Computed values

formula, system, method, remark, hafnium 4f7/2 ionisation energy referred to the adsorbate-free surface's vacuum level after calibration against a single measured line [eV]
"dried amorphous SiO2, with strained, exposed Si and 1.4 free OH per nm²", "Hf atom (in C3H9HfO3; bonded to 3 O, and to 3 O of the surface) of reacted Hf(OMe)4 (split into C3H9HfO3 (on O and Si) and CH3O (on Si)), coverage 0.69 per nm²", HSE06 ΔSCF on r2SCAN+rVV10 geometries, "its lab check passed, but had no case like this; one small patch, and a learned potential made the glass; the surface is metastable, as it has a lower form; its calibration, in a metal, may not carry over; other products may be lower; less sure for a transition metal in a compound", 21.84
monoclinic HfO2 (-111) surface after fluorination (18.3 × 10¹⁴ F atoms/cm²), "surface Hf atom (bonded to 4 F and O, and to 2 N of the adsorbate; 0.1 Å below the adsorbate-free surface's top heavy atom) beside intact adsorbed SiMe2(NMe2)2, surface concentration Γ = 0.76 nm⁻²", r2SCAN ΔSCF on r2SCAN+rVV10 geometries, "its lab check passed, but had no case like this; the surface is metastable, as it has a lower form; its calibration, in a metal, may not carry over; a bond of the surface opens; less sure for a transition metal in a compound", 24.93